First-principles data

- OH-terminated m-ZrO₂(1̄11) (4.5 bridging OH nm⁻²), surface Zr atom (bonded to 6 O, and to C of the adsorbate; 1.6 Å below the adsorbate-free surface's top heavy atom) beside intact adsorbed CO, coverage 0.75 per nm²: PBEsol ΔSCF on r²SCAN+rVV10 geometries (remark: its lab check passed, but had no case like this; its calibration, in a metal, may not carry over; less sure for a transition metal in a compound) Zr 3d5/2 BE (vs. E_vac of the adsorbate-free surface, one-point calibration to experiment) 185.58 eV